DFT results

With DFT (PBE), we obtain for orthorhombic KNbO₃ (+1.5% shear strain between [001] and [010]) an average distance from each atom to its closest neighbor of 2.075 Å, a shortest center-to-vertex distance in the K coordination polyhedron of 2.762 Å and a maximum first-shell K–neighbour separation r_max of 3.061 Å.
Calculations on HfZrO₄ (space group Pmmn, no. 59) (+1.6% biaxial strain in the (001) plane, other dimensions held) with HSE06@PBE yield a calculated bandgap energy of 5.97 eV.